compound; space group; system; theory; remark; result
Zn2SeTe; P3m1; (11-20) surface, 8.3 Å film; HSE06@PBE; -; ionization energy 6.0 eV
Cd3ZnTeSe3; No. 38; -; r2SCAN; -; volume 29 Å³/atom
RhTe2; No. 205; As(Te), 1 in 16; r2SCAN; -; "lattice constant a 6.468 Å; mean distance from the doped site to its 4 nearest neighbours 2.620 Å; change in volume per atom -1.575 %"
GeSi2N4; No. 9; C(N) (site 2 of 4), 12.5% C; PBE; doubtful; "net spin moment of the cell 0.200 μB; largest spin moment on one atom 0.074 μB"
PbSnS2; Pmc21; (110) surface, 14.8 Å film; MACE-MPA-0 (machine-learned potential); -; surface energy 0.2 J/m2
ordered Sr0.25Ca0.75Pb3; No. 229; V(Pb)^0, 32-atom cell; PBE+D3(BJ); doubtful; density of states within about 0.4 eV of the Fermi level 0.535 states/eV per atom
ordered Si0.75Ge0.25; No. 115; -; r2SCAN; -; volume 21 Å³/atom
Sn3GeSi8; No. 1; -; PBEsol; -; volume 23 Å³/atom
Ag; -; -; PBE; -; "density of states within about 0.2 eV of the Fermi level 0.262 states/eV per atom; mean Fermi velocity 14.25 10⁵ m/s"
TiSn2S4Se2; No. 8; -; r2SCAN+rVV10; -; calculated smallest direct gap 0.843 eV
(001)-oriented MgGeO3 surface; No. 12; 12.5 Å film; PBEsol; -; ionization energy 6.4 eV
ordered RuGe0.5Si0.5; No. 123; As(Si), 12.5% As; r2SCAN; -; density of states within about 0.4 eV of the Fermi level 0.198 states/eV per atom
BaSrZn2Ge2; No. 187; Ge(i)^0, 24-atom cell, from the pure elements; optB88-vdW; -; defect formation energy 1.2 eV
CsMnP; P4/nmm; (100) surface, 7.6 Å film; PBEsol; -; net moment 0.7 μB/atom
Al3InSb3N; No. 160; -; MACE-MPA-0 (machine-learned potential); -; energy of formation -0.2 eV/atom
BiYO2Te; No. 107; -; HSE06@PBE; -; calculated smallest direct gap 2.359 eV